Simulation summary

We ran DFT-r2SCAN on an O atom (bonded to 3 In and 1 Zn; 2.80 Å from the defect) at an O vacancy holding one H (charge +1; as H on metal; the missing O was bonded to 2 In, 1 Ga and 1 Zn; nearest metals In at 2.1 Å, Ga at 2.1 Å, In at 2.2 Å, Zn at 2.4 Å and Zn at 3.4 Å) in a-In–Ga–Zn–O with cation ratio In:Ga:Zn = 4:1:1 (remark: such values missed their lab check; a learned potential made the glass) and found that its electric quadrupole coupling constant C_Q of the O-17 nucleus is -3.70 MHz and its asymmetry ηQ of the quadrupole coupling tensor is 0.76. When a Zn atom (bonded to 4 O and 1 H; to 4 O without the defect; 1.90 Å from the defect) at interstitial H (charge -1; as H on metal; nearest metals Zn at 1.6 Å, Zn at 1.9 Å, Zn at 2.4 Å, Zn at 2.4 Å and Zn at 2.9 Å) in amorphous In-Zn-O with In:Zn = 1:5 is calculated with LAK on r2SCAN geometries (remark: such values missed their lab check; a learned potential made the glass; usually not the lowest form at this charge), the ⁶⁷Zn quadrupole coupling C_Q (eQV_zz/h) is -24.2 MHz. When H2O adsorbed on a full inhibitor layer of ethanol (bound by EtOH → C2H5O* + ½ H2; 6.7 per nm²) on clean TiN(100) (1.78 nm² supercell, gas pressure 10 Pa) is calculated with transition-state theory on rev-vdW-DF2//r2SCAN+rVV10 (remark: r2SCAN+rVV10 missed its lab check on layers' densities and losses; the reference surface relaxed to a lower form), the log10(θ) at adsorption-desorption equilibrium for the intact molecule, 250 °C, reactions ignored is -4.5. We ran optB88-vdW//r2SCAN+rVV10 on Mo(C6H6)2 adsorbed on a full inhibitor layer of aniline (bound by aniline → C6H6N* + ½ H2; 2.0 per nm²) on clean W(110) surface (1.48 nm² supercell) (remark: not checked against measurements; a structure isn't fully relaxed) and found that its molecular adsorption energy, E(surface + molecule) − E(surface) − E(molecule) is -0.98 eV. When the ligand-exchange equilibrium [Fe(H₂O)₆]³⁺ + CO₃²⁻ ⇄ [Fe(HCO₃)(OH)(H₂O)₄]⁺ + H₂O in aqueous medium (ligand, in any protonation state: carbonate) is calculated with r2SCAN-D4/SMD//B3LYP-D4 with 12 explicit outer waters (remark: the same calculation in ωB97M-V/SMD missed its lab check; the method's mean absolute error on like measurements is 1.9 log units), the base-10 logarithm of the binding constant K at 25 °C is 12.5. We ran r2SCAN+rVV10 on the band of the rock of NH2 bonded to Al (mixed with the Al-N stretch of NH2 bonded to Al; 4 modes per cell) at the reacting site before the step N-H* + Hf(NMe2)4 → N-Hf(NMe2)3* + HNMe2 on NH₂/H-terminated AlN(101̄0) (one NH₂ on each surface Al, one H on each surface N) (cell area 0.9 nm²) (remark: not checked against measurements; less sure, as it couples to atoms that were held) and found that its IR band intensity per simulation cell (electric field along the surface normal) is 38 km/mol. When surface-bound SiH₂Cl₂ on silicon-terminated Mo₅Si₃(110) is calculated with rev-vdW-DF2 (remark: this method missed its lab check), the adsorption energy E_ads (negative = bound) is -1.37 eV and the ΔE_form with HCl, SiH₄ and H₂ gases as the energy reference is -2.96 eV. We ran rev-vdW-DF2 on SiF₂/Co(0001), clean surface (intact molecule, surface coverage 1.19 nm^-2) (remark: the same calculation in r2SCAN+rVV10 missed its lab check) and found that its adsorption energy (negative if bound) is -2.37 eV. We ran DFT-r2SCAN on the Fd-3m germanium host with phosphorus impurities at 3.12% occupancy of the Ge site (1.4×10²¹ cm⁻³) (periodically doped with neutral impurities, r2SCAN cell parameters from before doping, excluding SOC, CB edge read at the L point) (remark: not checked against measurements; the sampled k-points may miss some valleys) and found that its Fermi energy measured from the bottom of the conduction band in the dopant-free host with as many added electrons and a uniform neutralizing background is 0.523 eV. When CHOH adsorbed on the Si-terminated C54 TiSi₂(111) surface is calculated with optB88-vdW//rev-vdW-DF2 (remark: the same calculation in rev-vdW-DF2 missed its lab check), the ΔE_form with CH₄, H₂O and H₂ gases as the energy reference is 1.83 eV. We ran HSE06 on r2SCAN geometries on an O atom (bonded to 3 In and 1 Zn; 2.85 Å from the defect) at an O vacancy (charge 0; the missing O was bonded to 1 In and 3 Zn; nearest metals In at 1.5 Å, Zn at 1.7 Å, Zn at 2.4 Å, Zn at 2.4 Å and In at 3.4 Å) in amorphous In-Zn-O with In:Zn = 1:1 (remark: such values missed their lab check; a learned potential made the glass) and found that its electric quadrupole coupling constant C_Q of the O-17 nucleus is 2.01 MHz. When H trapped at a vacancy of Ir in cubic Al1 Ir1 in Pm3̄m (H with 1 Ir and 4 Al neighbors) is calculated with DFT-r2SCAN (remark: the real crystal is probably full of vacancies, unlike this ideal one), the q_Bader(H) is -0.42 e and the Bader atomic volume of hydrogen is 5.2 Å3. We ran DFT-HSE06 on the Va_{Ga}–Al_{Ga} pair in monoclinic Ga1 In1 O4 Zn1 in P2/m (Ga and Zn ordered in rows, charge -2, spin 1/2, about Cs symmetry, nucleus: Ga with 4 O at 1.80 to 1.94 Å, 4.09 Å from the atom with the most spin, mean of 2 alike) (remark: the isotropic part lacks core polarization) and found that its ⁶⁹Ga isotropic hyperfine coupling is -2.60 MHz and its ⁶⁹Ga anisotropic hyperfine parameter b (A∥ = a + 2b) is 0.20 MHz. We ran DFT-r2SCAN on an O atom (bonded to 2 In and 1 Ga at 1.82 to 2.04 Å) in a-In–Ga–Zn–O with cation ratio In:Ga:Zn = 3:1:2 (melt-quench model no. 3, without defects) (remark: such values missed their lab check; a learned potential made the glass) and found that its electric quadrupole coupling constant C_Q of the O-17 nucleus is 5.52 MHz and its asymmetry ηQ of the quadrupole coupling tensor is 0.37. We ran RPBE on Cu migration along the hcp Ru (112̄4)[11̄00] symmetric tilt GB (remark: the same calculation in r2SCAN missed its lab check) and found that its segregation energy referenced to the solute's lowest-energy site in bulk Ru (negative values favor segregation) is -0.60 eV. We ran HSE06-D3//r2SCAN+rVV10 on EtCOOH adsorbed on Si0.5Ge0.5(100)-(2×1), with one H on each dimer atom (intact molecule, surface coverage 0.82 nm^-2) (remark: not checked against measurements; one random arrangement of the alloy; at best metastable, as a reacted form is lower in r2SCAN+rVV10) and found that its adsorption energy (negative if bound) is -0.40 eV.